Simulation summary

formula & symmetry & functional & spin polarization of the current (negative for minority spin) [%] & lowest plasma frequency ω$_{p}$ along any direction [eV] & maximum directional plasma frequency ω$_{p}$,max [eV] & ρλ product [10⁻¹⁶ Ω m²] & resistivity times electron mean free path along the axis where the product is smallest [10⁻¹⁶ Ω m²] & resistivity–mean free path product along the least favorable axis [10⁻¹⁶ Ω m²] \\
\hline
Al$_{8}$FeY$_{2}$ & #123 & r2SCAN & 0.00 & 3.15 & 3.38 & 25.4 & 24.4 & 27.6 \\
Al$_{2}$Mn$_{3}$Ge & #65 & r2SCAN & 0.00 & 3.14 & 4.15 & 16.0 & 12.3 & 23.0 \\
PbNiCe & #62 & r2SCAN & 0.00 & 1.44 & 2.23 & 29.2 & 19.3 & 51.4 \\
IrZr$_{2}$ & #140 & r2SCAN & 0.00 & 3.25 & 3.45 & 15.0 & 13.6 & 15.8 \\
SmCuAl & P-62m & r2SCAN & 0.00 & 2.67 & 3.65 & 19.2 & 13.2 & 24.7 \\
Al$_{7}$CuSr$_{2}$ & #115 & r2SCAN & 0.00 & 1.93 & 4.88 & 22.6 & 16.8 & 71.7 \\
intermetallic ErNiAl$_{2}$ & Cmcm, No. 63 & r2SCAN & 0.00 & 3.17 & 4.88 & 17.2 & 11.8 & 25.8 \\
Al$_{2}$RhNi & #123 & r2SCAN & 0.00 & 5.02 & 5.50 & 11.1 & 10.2 & 11.7 \\